Cu₂TiIn (space group P6₃/mmc) by r²SCAN -> resistivity times mean free path along worst axis 25.6 ×10⁻¹⁶ Ω m²
Sr₄InGe₃ (space group Pmm2) by r²SCAN -> resistivity times mean free path along worst axis 746 ×10⁻¹⁶ Ω m²
Cu₇Zn₃ (space group C2/m) by r²SCAN -> resistivity times mean free path along worst axis 7.71 ×10⁻¹⁶ Ω m²
SrCaCuAu (space group Amm2) by r²SCAN -> resistivity times mean free path along worst axis 22.8 ×10⁻¹⁶ Ω m²
Ti₈In₂Sb (space group C2/m) by r²SCAN -> resistivity times mean free path along worst axis 86.7 ×10⁻¹⁶ Ω m²
La₃Zn₄Sn₂ (space group C2/m) by r²SCAN -> resistivity times mean free path along worst axis 75.8 ×10⁻¹⁶ Ω m²
Pd7AgAu4 (space group P-1) by r²SCAN -> resistivity times mean free path along worst axis 17.2 ×10⁻¹⁶ Ω m², spin polarisation of current 13 %
Am₃O₃S (space group R3̄) by r²SCAN -> resistivity times mean free path along worst axis 132 ×10⁻¹⁶ Ω m², spin polarisation of current 100 %
La₂Pd₂Pt₅Sb (space group P4/mbm) by r²SCAN -> resistivity times mean free path along worst axis 40.5 ×10⁻¹⁶ Ω m²
Co₂Rh₃Ir₃ (space group Immm) by r²SCAN -> resistivity times mean free path along worst axis 7.53 ×10⁻¹⁶ Ω m², spin polarisation of current -11 %
NiRhAs4 (space group P21/c) by r²SCAN -> resistivity times mean free path along worst axis 27.7 ×10⁻¹⁶ Ω m²
CeFe₄Al₈ (space group I4/mmm) by r²SCAN -> resistivity times mean free path along worst axis 24.7 ×10⁻¹⁶ Ω m², spin polarisation of current -7 %
HoCuPb (space group P6₃mc) by r²SCAN -> resistivity times mean free path along worst axis 127 ×10⁻¹⁶ Ω m²
ordered V₂Ga₀.₅Al₀.₅ (space group Cmmm) by r²SCAN -> resistivity times mean free path along worst axis 62.2 ×10⁻¹⁶ Ω m²
AgZn₅Al₄ (space group C2/m) by r²SCAN -> resistivity times mean free path along worst axis 10.0 ×10⁻¹⁶ Ω m²
ZrAg₃ (space group Pmmn) by r²SCAN -> resistivity times mean free path along worst axis 19.6 ×10⁻¹⁶ Ω m²
Ba₂In₂Sb₃ (space group C2/m) by r2SCAN+rVV10 -> resistivity times mean free path along worst axis 331 ×10⁻¹⁶ Ω m²
Ag₃PdF₈ (space group C222) by r²SCAN -> resistivity times mean free path along worst axis 257 ×10⁻¹⁶ Ω m², spin polarisation of current -77 %
Bi₃In₃S₈ (space group R3̄m) by r2SCAN+rVV10 -> resistivity times mean free path along worst axis 53.5 ×10⁻¹⁶ Ω m²
Sc₂Co₃Ru (space group P6₃/mmc) by r²SCAN -> resistivity times mean free path along worst axis 16.0 ×10⁻¹⁶ Ω m², spin polarisation of current 4 %
BaCo₂Ga₉ (space group P6/mmm) by r²SCAN -> resistivity times mean free path along worst axis 41.3 ×10⁻¹⁶ Ω m²
Ra₂YbB₆O₁₂ (space group R3̄) by r²SCAN -> resistivity times mean free path along worst axis 355 ×10⁻¹⁶ Ω m²
SrRhCu₃ (space group Cmcm) by r²SCAN -> resistivity times mean free path along worst axis 26.5 ×10⁻¹⁶ Ω m²
Sc₅TaIr₆ (space group Immm) by r²SCAN -> resistivity times mean free path along worst axis 54.9 ×10⁻¹⁶ Ω m²